DFT results

| Crystal | Space group | System | Theory | Calculated Eg^dir [eV] | experimental value |
|---|---|---|---|---|---|
| zinc-blende InP | F-43m | - | GW (G0W0@PBE) | 1.172 | band gap = 1.35 eV (300 K) |
| InAl2As3 | P3m1, No. 156 | - | GW (G0W0@PBE) | 1.344 | - |
| K2CaF4 | I4/mmm, No. 139 | - | DFT-LDA | 5.749 | - |
| B2PSb | R3m, No. 160 | ε_[0001] = -1.5%, uniaxial | PBE0@PBE | 2.923 | - |
| rock-salt lead monotelluride | Fm-3m, No. 225 | +1.5% (001) biaxial strain | PBEsol0 | 1.584 | unstrained PbTe (rocksalt, Fm-3m): smallest direct gap = 0.32 eV (300 K, direct) |
| zinc-blende beryllium telluride | - | -1.6% (001) biaxial strain | HSEsol | 4.381 | unstrained BeTe (zinc blende, F-43m): smallest direct gap = 4.1 eV (300 K, optical reflection) |
| Ge (germanium) | - | under 4 GPa pressure | DFT (PBE) | 0.453 | - |
| Ga2AlP2Sb | I-4m2 | - | HSE06@PBE | 1.249 | - |